With r2SCAN, we obtain for orthorhombic Co2Pt7 (space group Fmmm, no. 69) an average volume of cobalt atoms by Bader partitioning of 9.7 Å3 and an average volume of platinum atoms by Bader partitioning of 15.9 Å3.
With r2SCAN, we obtain for trigonal Y4CNS2 (space group P-3m1, no. 164) an average volume of yttrium atoms by Bader partitioning of 14.3 Å3, an average volume of carbon atoms by Bader partitioning of 20.4 Å3, an average volume of nitrogen atoms by Bader partitioning of 17.8 Å3 and an average volume of sulfur atoms by Bader partitioning of 26.4 Å3.
Calculations on monoclinic Ba2SrZn2P4 (space group C2/m, no. 12) with r2SCAN+rVV10 yield an average volume of barium atoms by Bader partitioning of 26.2 Å3, an average volume of strontium atoms by Bader partitioning of 19.0 Å3, an average volume of zinc atoms by Bader partitioning of 14.9 Å3 and an average volume of phosphorus atoms by Bader partitioning of 29.7 Å3.
Calculations on orthorhombic Pb2LaAgS4 (space group Cmcm, no. 63) with r2SCAN+rVV10 yield an average volume of silver atoms by Bader partitioning of 19.6 Å3, an average volume of lead atoms by Bader partitioning of 23.6 Å3, an average volume of lanthanum atoms by Bader partitioning of 21.9 Å3 and an average volume of sulfur atoms by Bader partitioning of 27.5 Å3.
Calculations on Ba6Ag2Zn (space group Fmmm) with r2SCAN+rVV10 yield an average volume of barium atoms by Bader partitioning of 42.0 Å3, an average volume of silver atoms by Bader partitioning of 43.6 Å3 and an average volume of zinc atoms by Bader partitioning of 42.7 Å3.
With r2SCAN+rVV10, we obtain for orthorhombic Na2PtBr5 (space group Cmcm, no. 63) an average volume of sodium atoms by Bader partitioning of 9.6 Å3, an average volume of platinum atoms by Bader partitioning of 17.9 Å3 and an average volume of bromine atoms by Bader partitioning of 37.4 Å3.
With r2SCAN, we obtain for monoclinic MgTeO4 (space group P2/c, no. 13) an average volume of magnesium atoms by Bader partitioning of 4.7 Å3, an average volume of tellurium atoms by Bader partitioning of 8.7 Å3 and an average volume of oxygen atoms by Bader partitioning of 13.2 Å3.
Calculations on orthorhombic Mg3AgZn2 (space group Cmmm, no. 65) with r2SCAN yield an average volume of magnesium atoms by Bader partitioning of 6.3 Å3, an average volume of silver atoms by Bader partitioning of 30.5 Å3 and an average volume of zinc atoms by Bader partitioning of 27.9 Å3.